Simulation summary

Q: What does GGA-PBEsol give for a neutral Sn-site vacancy in rhombohedral Zn₂SnGeO₆ in R3, #146 (40 atoms/cell)?
A: The average outward displacement of the defect's nearest neighbors is 0.129 Å and the maximum atomic displacement in the host lattice is 0.475 Å.

Q: What does GGA-PBE give for a neutral Sr-site vacancy in rhombohedral ordered Ba₀.₅Sr₀.₅F₂ in R3̄m, #166 (24 atoms/cell)?
A: The average outward displacement of the defect's nearest neighbors is 0.263 Å and the maximum atomic displacement in the host lattice is 0.290 Å.